Q: What does rev-vdW-DF2 give for atomic N on the Si/Ti-terminated C54-TiSi2(131) surface (axes a < b < c, the most weakly bound atom of an adsorbed layer of 5.4 N atoms/nm² (4 per cell), with the others left on the surface, most stable site)?
A: The vertical offset of N above the highest atoms of the clean substrate is 0.90 Å, the shortest N–Si distance is 1.72 Å, the shortest N–Ti distance is 1.95 Å, the r(N···N) to the closest other N in the layer is 3.06 Å and the Bader net atomic charge Q(N) is -1.65 e.

Q: What does rev-vdW-DF2 give for atomic N on the Si-terminated MnP-type RhSi(011) surface (axes b < a < c, the most weakly bound atom of an adsorbed layer of 10.1 N atoms/nm² (8 per cell), with the others left on the surface, most stable site) (remark: metastable, as a structure with a displaced host atom lies over 1 eV lower)?
A: The vertical offset of N above the highest atoms of the clean substrate is 0.72 Å, the shortest N–Si distance is 1.71 Å, the shortest N–Rh distance is 2.02 Å, the r(N···N) to the closest other N in the layer is 2.83 Å and the Bader net atomic charge Q(N) is -1.26 e.

Task: estimate the rev-vdW-DF2 result for subsurface nitrogen occupying an interstitial position in Ti(0001) (N areal density 1.9 nm⁻², energetically preferred site between 2.15 and 4.3 Å deep) (remark: magnetic, but relaxed without spin).
Answer: vertical offset of N above the highest atoms of the clean substrate -3.34 Å, shortest N–Ti distance 2.06 Å and Bader net atomic charge Q(N) -1.83 e